Calculated properties

HSE06 gives FeTa3 (Pm-3n) a theoretical energy gap of 0.00 eV.
WC predicts that Mg2TiZr(110) surface (P4mm) (8.4 Å film) has a near-Fermi-level density of states (DOS, window half-width ≈ 0.2 eV) of 1.161 states/eV per atom.
r2SCAN+D3(BJ)-ATM gives HfN6Y5(010) surface (C2/m) (15.2 Å film) a near-Fermi-level density of states (DOS, window half-width ≈ 0.2 eV) of 0.227 states/eV per atom.
Measurements on undoped MgTiO3 (geikielite, R-3) find a band gap of 3.7 eV. sX-LDA predicts that a substitutional Mn impurity at the Mg site in ilmenite magnesium metatitanate (1 in 8) has a theoretical max. energy gap near EF of 4.274 eV, a theoretical energy gap between occupied and unoccupied states of 4.274 eV, a M_tot per cell of 5 Bohr magnetons and a maximum spin magnetic moment on a single atom of 4.665 Bohr magnetons.
r2SCAN predicts that Al2FeRu(110) surface (Fm-3m) (8.3 Å film) has a net magnetic moment μ of 0.64 Bohr magnetons per atom.
r2SCAN+SOC predicts that La6RuSn2(10-10) surface (P-62m) (21.8 Å film) has a theoretical energy gap of 0.00 eV.
PBEsol predicts that Mo2PtRh (P4/mmm) has a near-Fermi-level density of states (DOS, window half-width ≈ 0.4 eV) of 0.741 states/eV per atom.
PET-OMat-S (machine-learned potential) gives AuC2Nb4Sn (C2/m) a VRH shear modulus G of 77.96 GPa, an aggregate Young's modulus Y (VRH) of 202.2 GPa, a highest Γ-point phonon frequency of the simulation cell of 651.0 cm⁻¹, a ν_VRH of 0.297, a vL (polycrystal) of 5.359 km/s and a transverse sound velocity vt of the polycrystalline aggregate of 2.880 km/s.